First-principles data

1. GeO4Si [P1, No. 1], at 6 gigapascals: HSE volume 11.7 Å³ per atom